DFT results

Q: What does RPBE ΔSCF on r²SCAN+rVV10 geometries give for a surface Ir atom (bonded to 9 Ir, and to Cl of the adsorbate; 1.2 Å below the adsorbate-free surface's top heavy atom; one of 2 alike) beside intact adsorbed WCl5 on p(2×2)-O/Ir(111) (0.25 ML, fcc hollow) (areal coverage of 0.98 per square nanometer) (remark: its lab check passed, but had no case like this; a bond of the surface opens)?
A: The Ir 4f7/2 core-level binding energy (CLBE, Fermi-level reference, aligned to one measured peak) is 60.46 eV and the Ir 4f7/2 chemical shift referenced to the substrate's own Ir 4f7/2 line is -0.34 eV.